1. Y4BS3 (Cmmm): PET-OMat-S (machine-learned potential) volume 20.9 Å³ per atom
2. Al₈NiZr₂ (P4/mmm, No. 123): DFT-LDA density of states within about 0.4 eV of the Fermi level 0.388 states/eV per atom
3. Ba2Pd4GaSb3 (P-4m2): HISS density of states within about 0.4 eV of the Fermi level 0.427 states/eV per atom
4. CGeHfZr (P6̄m2, No. 187), neutral Ge-site vacancy (V_Ge) (next to 6 Zr), 32-atom supercell: HSE03 density of states within about 0.4 eV of the Fermi level 0.367 states/eV per atom
5. Cd₅HgSSe₅ (R3, No. 146), neutral H at an interstitial site (Hᵢ), 24-atom supercell: DFT-LDA (remark: doubtful: the moment doesn't fit the electron count, so bands are partly filled on this k-mesh) net spin moment of the cell 0.541 μB, largest spin moment on one atom 0.112 μB
6. Al₂CoFe (110) surface (Fm3̄m, No. 225), 10.0 Å thin film: MS1 (remark: doubtful) work function 4.56 eV
7. Bi₄GeSTe₆ (P3̄m1, No. 164), Bi-site Sb (Sb_Bi) (next to 6 Te), site fraction 1/12: rVV10 substitution energy 0.24 eV
8. Fe₂RhZr₃ (P4/mmm, No. 123), neutral Zr-site vacancy (V_Zr) (next to 8 Fe and 6 Zr), 24-atom supercell: HSE density of states within about 0.4 eV of the Fermi level 0.508 states/eV per atom, spin polarisation near the Fermi level 12.49 %, net spin moment of the cell 13.67 μB, largest spin moment on one atom 2.707 μB
9. Bi₃CuGeSe₇ (P6₃, No. 173): GGA-PBEsol volume 24.8 Å³ per atom
10. AgCaLaTe₃ (010) surface (P2₁/m, No. 11), 8.7 Å thin film: TASK electron affinity 2.94 eV
11. Al₄AsGa₄P₇ (R3m, No. 160), neutral Al antisite on the Ga site (Al_Ga) (site 3 of 4), 48-atom simulation cell, with respect to the elemental phases: GGA-PBEsol formation energy -0.34 eV
12. Pb3SnS4 (R-3m), (10-10) surface, 4.8 Å film: r²SCAN surface energy 0.26 J/m²
13. MnSb2O6 (P-31m), neutral Mn-on-Sb antisite, 27-atom cell: r²SCAN mean outward shift of the defect site's first shell of neighbours -0.053 Å, largest shift of a host atom 0.086 Å
14. MoN₄Ti₄ (I4/m, No. 87): r²SCAN lattice constant a 6.643 Å, lattice constant c 4.238 Å, density 6.100 g/cm³, mean distance to the nearest neighbour 2.076 Å, shortest distance between two atoms 2.068 Å
15. Al₅AsSe₃Te (Imm2, No. 44): r2SCAN-L formation energy -0.37 eV per atom
16. AuRh₄Ti₃ (101̄0) surface (R3̄m, No. 166), 3.8 Å thin film: HISS work function 4.13 eV
17. LiPbRhZr (110) surface (F4̄3m, No. 216), 13.7 Å thin film: DFT-LDA work function 3.36 eV
18. FeCoP4 (P2/m), neutral Fe vacancy, 24-atom cell, from the pure elements: GGA-PBEsol formation energy 3.54 eV
19. Au₃Bi₂Mg₈ (Cmmm, No. 65), neutral Au-site vacancy (V_Au) (12-fold site), 26-atom simulation cell, with respect to the elemental phases: GGA-PBEsol formation energy 1.05 eV
20. Ba₂MnO₂S₄U (I4/mmm, No. 139): GGA-PBEsol magnetic moment 0.50 μB per atom
21. C₄Hf₈N (R3̄m, No. 166): r²SCAN lattice constant a 6.534 Å, lattice constant c 15.81 Å, density 12.70 g/cm³, mean distance to the nearest neighbour 2.263 Å, mean distance from Hf to its 3 nearest neighbours 2.267 Å
22. CoMgO₆Y₂ (112̄0) surface (R3̄, No. 148), 10.8 Å thin film: vdW-DF2 work function 6.21 eV
23. Al3InPAsSb2 (Amm2): GGA-PBEsol formation energy -0.20 eV per atom
24. Ni2In3 (P-3m1), Ir substituting for In (6-fold site), 1 in 18: r²SCAN (remark: doubtful) substitution energy 1.51 eV